First-principles data

| Compound | Symmetry | Case | Method | Remark | Result | experiment |
|---|---|---|---|---|---|---|
| alpha-quartz-type gallium arsenate | P3121, No. 152 | - | r²SCAN | - | E_form -1.7 eV atom⁻¹ | formation enthalpy -240.6 kcal/mol, or -1.739 eV/atom (298 K) |
| NbPO5 | P4/nmm | neutral P vacancy, 28-atom cell, from the pure elements | GGA-PBEsol | - | formation enthalpy 15.9 eV | - |
| chalcopyrite zinc germanium arsenide(110) surface | - | 4.1 Å thick film | PET-OMat-S (machine-learned potential) | - | γ_surf 0.5 J/m^2 | - |
| HfNbO4(001) surface | P21/c, No. 14 | 8.0 Å thick film | DFT-LDA | doubtful: it includes the strain energy of another functional's geometry | γ_surf 1.7 J/m^2 | - |
| Cs2IBr | P4/mmm | - | MS2 | - | excess enthalpy over a mechanical mixture of Pm-3m CsBr and Pm-3m CsI 16.47 meV atom⁻¹ | - |
| titanium dioxide | C2, No. 5 | Ti-site Al (site 4 of 4), with 25% aluminum | GGA-PBE | - | a-axis length 8.749 Å; lattice parameter b 13.57 Å; lattice parameter c 5.603 Å; average distance from the dopant site to its 4 nearest neighbors 1.766 Å; atomic volume change ΔΩ/Ω0 1.163 % | - |
| MgCd3S2Se2 | Cm, No. 8 | - | GGA-PBEsol | - | mean atomic volume 26 Å^3/atom | - |
| cubic diamond (carbon) | - | (111) slab, 12.3 Å thick hydrogen-passivated film | GGA-PBEsol | - | surface energy referenced to the bulk and molecular H2 -0.924 J/m^2 | - |